First-principles data

Task: estimate the r²SCAN result for TiTaSnC in P-6m2.
Answer: bulk modulus K 167 GPa

Task: estimate the r²SCAN result for intermetallic SrCa3Cu in P21/m.
Answer: bulk modulus K 16 GPa